Q: What does r2SCAN+rVV10 give for the etch step (*Ge)3GeF + HCl(g) → (*Ge)2GeClF + *GeH (HCl breaking the Ge-Ge back bond) on H/Ge(111) at a coverage of one H on every top-layer Ge atom (computational cell spanning 1.25 nm² in the surface plane)?
A: The zero-point energy correction to the barrier relative to the adsorbed reactant is -0.11 eV, the zero-point energy correction to the TS energy with respect to the isolated reactants is -0.06 eV, the ΔZPE for reactant adsorption is 0.05 eV and the ΔE_ZPE for forming the product from the separated reactants is 0.05 eV.

Task: estimate the r2SCAN+rVV10 result for the reaction Zn-O-H* + HfCl4 → Zn-O-HfCl3* + HCl (next cycle's ligand exchange; following O-H* + ZnMe2 → O-ZnMe* + CH4 and then O-ZnMe* + H2O → O-Zn(OH)* + CH4; the grafted Zn is bonded to one O and one OH of the surface) on α-cristobalite SiO2(101) with single silanols (one OH per surface Si) at 4.9 per nm² (cell cross-section 1.63 nm² parallel to the surface).
Answer: ZPE correction to the activation barrier, relative to the adsorbed state -0.14 eV, ZPE correction to the transition state energy, referenced to the separated reactants -0.12 eV, zero-point correction to E_ads before reaction 0.03 eV and ZPE correction to the reaction energy, separated reactants → separated products -0.12 eV

Task: estimate the r2SCAN+rVV10 result for the etch step (*Si)2(*SiH)SiF + HF(g) → (*Si)(*SiH)SiF2 + *SiH (HF breaking the Si-Si back bond) on Si(100)-(2×1), with one H on each dimer atom (1.18 nm² cell).
Answer: ZPE correction to the activation energy from the adsorbed state -0.14 eV, ZPE correction to the transition-state energy (vs. separated reactants) -0.07 eV, ΔZPE of adsorption before reaction 0.07 eV and reaction ZPE change, ΔZPE_rxn (product minus separated reactants) 0.02 eV

Q: What does r2SCAN+rVV10 give for the reaction BH3(g) → BH2* + H* (dissociative adsorption) at the two atoms of one dimer (bare Si and bare Si) on Si0.5Ge0.5 (001) surface, 2×1 reconstruction, no adsorbates (cell cross-section 2.46 nm² parallel to the surface) (remark: one random arrangement of the alloy)?
A: The ZPE correction to the activation barrier, relative to the adsorbed state is -0.05 eV, the ZPE correction to the transition state energy, referenced to the separated reactants is 0.05 eV, the zero-point correction to E_ads before reaction is 0.10 eV and the difference in zero-point energy between the product and the separated reactants (product minus reactants) is 0.07 eV.

Task: estimate the r2SCAN+rVV10 result for the etch step (*N)2SiF2 + HF(g) + H2O(g) → (*N)SiF3 + *NH + H2O(g) (HF breaking the Si-N back bond, with H2O as the proton's relay; once the site has reacted with 1 HF) on amorphous Si3N4 surface bearing 4.3 fluorine atoms and 4.3 NH groups per square nanometer (reacting Si: initial d(Si-F) = 1.58, 1.58 Å, d(Si-N) = 1.72, 1.74 Å, 1.72 Å bond broken, 1.16 nm² supercell) (remark: one patch of a glass that a learned potential made; one site of one small amorphous model; the saddle covers only part of the step; the surface is metastable, as it has a lower form).
Answer: zero-point energy correction to the barrier relative to the adsorbed reactant -0.07 eV and zero-point energy correction to the TS energy with respect to the isolated reactants 0.10 eV

Task: estimate the r2SCAN+rVV10 result for the reaction Si2H6(g) → Si2H5* + H* (dissociative adsorption) at the two atoms of one dimer (bare Si and bare Si) on clean Si(001)-(2×1) with a single subsurface C dopant atom just under the site (cell cross-section 2.36 nm² parallel to the surface).
Answer: ZPE correction to the activation barrier, relative to the adsorbed state 0.02 eV, ZPE correction to the transition state energy, referenced to the separated reactants 0.02 eV, zero-point correction to E_ads before reaction 0.00 eV and difference in zero-point energy between the product and the separated reactants (product minus reactants) 0.05 eV